Calculated properties

orthorhombic ErReB4 (space group Pbam) by r2SCAN -> bulk modulus 246 GPa
monoclinic Na3NiSiO4(CO3) (space group P2_1/m) by r2SCAN+U -> electrons per atom (filled shells, Ni 3d) 8.0, band centre from the valence band top (filled shells, Ni 3d) -3.24 eV, electrons per atom (filled shells, Si 3p) 0.9, band centre from the valence band top (filled shells, Si 3p) -3.79 eV, electrons per atom (filled shells, C 2p) 1.4, band centre from the valence band top (filled shells, C 2p) -6.50 eV
rhombohedral Au4Zn2In (space group R-3m) by r2SCAN -> absorption of a small sphere in water (400 to 700 nm) 14 μm²/μm³, absorption of a small sphere in water (700 to 1350 nm) 1.7 μm²/μm³
Zr5AgIn4 (space group P4/mmm) by r2SCAN -> mean Bader charge (Zr) 0.93 e, mean Bader charge (Ag) -1.14 e, mean Bader charge (In) -0.87 e
Y2In3Sn (space group Pmm2) by r2SCAN -> nearest neighbours (In–In) 2.86 Å, nearest neighbours (In–Sn) 2.90 Å, nearest neighbours (Y–In) 3.34 Å
monoclinic La2NiGeO6 (space group P2_1/c) by r2SCAN+U -> Neel temperature 10 K, mean field temperature 21 K, Curie Weiss temperature -50 K, magnon bandwidth 9.4 meV, fastest magnon speed 5.6 km/s
orthorhombic Li5TcN4 (space group Pmmn) by r2SCAN -> field gradient Vzz (Tc) 4.24 ×10²¹ V/m², field gradient's asymmetry (Tc) 0.42, quadrupole coupling size (Tc) 13.2 MHz, highest NQR line (Tc) 2.17 MHz
monoclinic Gd3Lu13O24 (space group C2) by r2SCAN -> electrons per atom (filled shells, Lu 4f) 14, band centre from the valence band top (filled shells, Lu 4f) -1.67 eV, electrons per atom (filled shells, O 2p) 4.9, band centre from the valence band top (filled shells, O 2p) -2.02 eV